Task: estimate the MACE-MPA-0 (machine-learned potential) result for Ta3Ru3Cu4 (space group P3m1).
Answer: mean atomic volume 14.6 Å3/atom

Task: estimate the PET-MAD-S 1.6 (machine-learned potential) result for orthorhombic Ti2Mo2CN (space group Imm2, orthorhombic) ((100) biaxial strain, ε = -1.5%).
Answer: strain energy E_s 6.817 meV/atom and mean in-plane stress (negative in compression) -6.078 GPa

Q: What does EAM (force field) give for tetragonal Au7Pt (space group I4/mmm, tetragonal) (remark: without LO-TO splitting)?
A: The highest optical phonon frequency at Γ is 126 1/cm.

Q: What does PBEsol give for orthorhombic Fe7Pt (space group Pmmm, orthorhombic)?
A: The magnetization M is 2.26 μB per atom.